{"compound": "triclinic Ga1 In3 S3 Se3", "space_group": "P1", "method": "DFT-r2SCAN", "remark": "doubtful: it includes the strain energy of another functional's geometry", "formation energy per atom [eV atom⁻¹]": -0.65}
{"compound": "rhombohedral Mo2 Nb1 O11 Ta1", "space_group": "R3m", "system": "free-standing 2D crystal, number of layers: 1", "method": "DFT (LDA)", "remark": "doubtful: it includes the strain energy of another functional's geometry", "formation energy per atom [eV atom⁻¹]": -2.58}
{"compound": "VTiTaC3", "space_group": "I4mm", "system": "(110) surface, 8.6 Å film", "method": "DFT-PBEsol", "E_surf [J/m^2]": 1.60}
{"compound": "PdNiZn2", "space_group": "Pmmm", "system": "Au substituting for Pd, 1 in 8", "method": "DFT-PBE", "ΔE_sub [eV]": 0.70}
{"compound": "Y2BiO2", "space_group": "I4/mmm", "system": "(101) surface, 3.7 Å film", "method": "MACE-MPA-0 (machine-learned potential)", "E_surf [J/m^2]": 0.64}
{"compound": "monoclinic Mo3 S4 Se3 Te1 W1", "space_group": "Pm", "method": "r2SCAN+rVV10", "mean atomic volume [Å3/atom]": 20.1}
{"compound": "rhombohedral C1 Ge1 Si2", "space_group": "R3m", "method": "DFT-PBEsol", "mean atomic volume [Å3/atom]": 14.7}
{"compound": "InGaN2", "space_group": "Cm", "system": "(010) surface, 8.4 Å film", "method": "DFT-PBEsol", "E_surf [J/m^2]": 1.52}